Simulation summary

WC gives TiTa2C2 [Immm] a formation energy from the elements of -0.70 eV atom⁻¹. r²SCAN+rVV10 predicts that Li2RuBr6 [R-3] has a formation energy from the elements of -1.18 eV atom⁻¹. SCAN gives Pb5SnTe6 [C2/m] a formation energy from the elements of -0.37 eV atom⁻¹. r²SCAN+SOC predicts that Pd2CuSn [P4/mmm] has a formation energy from the elements of -0.35 eV atom⁻¹. GGA-PBEsol gives YRuZn2 [I4/mmm] a formation energy from the elements of -0.26 eV atom⁻¹. r²SCAN-L gives CoIrGe2 [Pmn2_1] a formation energy from the elements of -0.19 eV atom⁻¹. GGA-PBEsol gives VSn [P6/mmm] a formation energy from the elements of -0.09 eV atom⁻¹. r²SCAN+D3(BJ) predicts that Ga2AlP3 [Cmc2_1] (remark: doubtful: it includes the strain energy of another functional's geometry) has a formation energy from the elements of -0.58 eV atom⁻¹. HSE06 predicts that Ru2Pt3 [R-3m] has a formation energy from the elements of -0.02 eV atom⁻¹. GGA-PBEsol predicts that Ba2LuO3F [P4/nmm] has a formation energy from the elements of -3.28 eV atom⁻¹. WC gives Sr2OBr2 [Ibam] a formation energy from the elements of -2.71 eV atom⁻¹. PET-OMat-S (machine-learned potential) predicts that Mg6AgGa2 [P-62m] has a formation energy from the elements of -0.15 eV atom⁻¹. PET-OMat-S (machine-learned potential) gives Ta2W2Ir [I4/mmm] a formation energy from the elements of -0.24 eV atom⁻¹. r²SCAN+SOC gives Cs4KH5 [R-3m] a formation energy from the elements of -0.26 eV atom⁻¹. TM gives Ru4CN2O [P2/m] (remark: doubtful: it includes the strain energy of another functional's geometry) a formation energy from the elements of 0.52 eV atom⁻¹. PBEsol+D3(BJ) predicts that LaAgMg5 [P4/mmm] has a formation energy from the elements of -0.04 eV atom⁻¹.